DFT results

Compound & Symmetry & Theory & Result \\
\hline
MoWV8 & No. 2 & PET-OMat-S (machine-learned potential) & volume 13.9 Å³/atom \\
NaLiZn2I6 & No. 8 & DFT-PBEsol & CBM effective mass 0.31 m₀ \\